First-principles data

Compound, Theory, Remark, Result
non-crystalline Ag6Sb17Se57Te20, r²SCAN with HSE06's shift, "a learned potential made the glass; this method failed a lab check: Tauc gap, between like materials", theoretical Tauc bandgap Eg 0.753 eV
amorphous Ta52Ba25Sc15Si8 oxide, r²SCAN with HSE06's shift, a learned potential made the glass, theoretical Tauc bandgap Eg 5.10 eV; index of refraction (n) for 633 nm light 1.976
non-crystalline Ge25Sb8Se50Te17, r²SCAN with HSE06's shift, "a learned potential made the glass; this method failed a lab check: Tauc gap, between like materials", theoretical Tauc bandgap Eg 1.26 eV
non-crystalline Ta0.74Al0.16Zr0.1O2.29, r²SCAN with HSE06's shift, a learned potential made the glass, theoretical Tauc bandgap Eg 4.81 eV; index of refraction (n) for 633 nm light 2.024
amorphous Ge49S36Se15, r²SCAN with HSE06's shift, "a learned potential made the glass; this method failed a lab check: Tauc gap, between like materials", theoretical Tauc bandgap Eg 0.916 eV
non-crystalline As10Ge28Se52Si10, r²SCAN with HSE06's shift, "a learned potential made the glass; this method failed a lab check: Tauc gap, between like materials", theoretical Tauc bandgap Eg 1.28 eV
non-crystalline Sn0.46Zn0.46W0.08O1.62, r²SCAN with HSE06's shift, a learned potential made the glass, theoretical Tauc bandgap Eg 2.83 eV; index of refraction (n) for 633 nm light 2.064
non-crystalline Ti0.74Ba0.26O1.74, r²SCAN with HSE06's shift, a learned potential made the glass, theoretical Tauc bandgap Eg 4.42 eV; index of refraction (n) for 633 nm light 2.158